DFT results

r2SCAN gives CrVZn4 (F-43m) a mean Bader effective charge QB of V of 0.80 e, a mean Bader effective charge QB of Cr of 0.49 e and a mean Bader effective charge QB of Zn of -0.32 e.

r2SCAN gives CrGa3Pt4Sr2 (P-4m2) a mean Bader effective charge QB of Sr of 1.41 e, a mean Bader effective charge QB of Cr of 0.81 e, a mean Bader effective charge QB of Pt of -1.23 e and a mean Bader effective charge QB of Ga of 0.43 e.

r2SCAN gives Hf4Zn2Al5 (P2/m) a mean Bader effective charge QB of Hf of 0.95 e, a mean Bader effective charge QB of Zn of -1.05 e and a mean Bader effective charge QB of Al of -0.34 e.

r²SCAN+rVV10 predicts that Sr6N3I2Cl (P-3m1) has a mean Bader effective charge QB of Sr of 1.42 e, a mean Bader effective charge QB of N of -2.01 e, a mean Bader effective charge QB of I of -0.82 e and a mean Bader effective charge QB of Cl of -0.87 e.

r2SCAN gives BCLa2Si (P2_1/m) a mean Bader effective charge QB of La of 1.51 e, a mean Bader effective charge QB of Si of -0.85 e, a mean Bader effective charge QB of B of 0.03 e and a mean Bader effective charge QB of C of -2.21 e.

r2SCAN gives MgCuP (Pnma) a mean Bader effective charge QB of Mg of 1.66 e, a mean Bader effective charge QB of Cu of 0.04 e and a mean Bader effective charge QB of P of -1.71 e.

r2SCAN gives Y2Cu2Sn (Cmmm) a mean Bader effective charge QB of Y of 1.61 e, a mean Bader effective charge QB of Cu of -0.98 e and a mean Bader effective charge QB of Sn of -1.27 e.

r²SCAN+rVV10 predicts that C13H10ClN3OS (P-1) has a mean Bader effective charge QB of C of 0.28 e, a mean Bader effective charge QB of H of 0.17 e, a mean Bader effective charge QB of O of -1.21 e, a mean Bader effective charge QB of N of -1.33 e, a mean Bader effective charge QB of S of 0.04 e and a mean Bader effective charge QB of Cl of -0.25 e.

r2SCAN gives MnNbRu2 (Fm-3m) a mean Bader effective charge QB of Nb of 1.26 e, a mean Bader effective charge QB of Mn of 0.67 e and a mean Bader effective charge QB of Ru of -0.96 e.

r2SCAN predicts that Ni3Sn2 (Pnma) has a mean Bader effective charge QB of Ni of -0.29 e and a mean Bader effective charge QB of Sn of 0.44 e.

r²SCAN+U gives F7LuMn (P2_1/m) a mean Bader effective charge QB of Lu of 2.43 e, a mean Bader effective charge QB of Mn of 2.32 e and a mean Bader effective charge QB of F of -0.68 e.

r2SCAN gives CF2La4N (P2/m) a mean Bader effective charge QB of La of 1.44 e, a mean Bader effective charge QB of C of -2.08 e, a mean Bader effective charge QB of N of -1.86 e and a mean Bader effective charge QB of F of -0.91 e.

r²SCAN+U gives AlCsCuF6 (Pnma) a mean Bader effective charge QB of Cs of 0.94 e, a mean Bader effective charge QB of Cu of 1.48 e, a mean Bader effective charge QB of Al of 2.64 e and a mean Bader effective charge QB of F of -0.84 e.

r²SCAN+rVV10 gives Fr2RbScI6 (Fm-3m) a mean Bader effective charge QB of Fr of 0.87 e, a mean Bader effective charge QB of Rb of 0.79 e, a mean Bader effective charge QB of Sc of 1.82 e and a mean Bader effective charge QB of I of -0.73 e.

r2SCAN predicts that Sr2Pd4As3P (P-4m2) has a mean Bader effective charge QB of Sr of 1.43 e, a mean Bader effective charge QB of Pd of -0.35 e, a mean Bader effective charge QB of As of -0.35 e and a mean Bader effective charge QB of P of -0.43 e.

r²SCAN+rVV10 gives As3Ba3Ti (Cmce) a mean Bader effective charge QB of Ba of 1.28 e, a mean Bader effective charge QB of Ti of 1.34 e and a mean Bader effective charge QB of As of -1.73 e.